At the MS2 level, cubic NiAgIn (space group F-43m) shows a DOS near E_F (about ±0.2 eV) of 0.525 states/eV per atom and an average electron speed at the Fermi level of 7.567 10⁵ m/s.
According to MACE-MPA-0 (machine-learned potential), monoclinic YVOSe2 (space group C2/m) (pressure: 10 GPa) (remark: without LO-TO splitting) has a highest Γ-point phonon frequency of 447 1/cm.
According to r²SCAN, scheelite-type BaWO4 (initially I41/a) has an elastic modulus C33 of 85.00 GPa, an elastic modulus C44 of 28.39 GPa, a Poisson's ratio (Hill) of 0.318, a longitudinal sound velocity v_l (polycrystalline) of 3.942 km s⁻¹, an aggregate shear-wave velocity V_S of 2.036 km s⁻¹ and a Debye temperature from elastic constants of 264.6 K.
At the SG4 level, cubic ScZrRh2 (space group Fm-3m) (remark: without LO-TO splitting) shows a highest Γ-point phonon frequency of 248 1/cm.
At the r²SCAN level, TlCuHfSe3 (space group Cmcm) (remark: without LO-TO splitting) shows a highest Γ-point phonon frequency of 213 1/cm.
At the PBEsol level, tetragonal Pd2Ni4Zn5Cd (space group I4/mmm) shows a formation energy of -0.3 eV atom⁻¹.
According to LDA, monoclinic InB3N4 (space group Cm) has an electron effective mass of 0.37 m_e.
At the PBEsol level, rhombohedral In6GaN2As5 (space group R3m) shows a lowest optical phonon frequency at Γ (imaginary shown as negative) of -47.24 1/cm.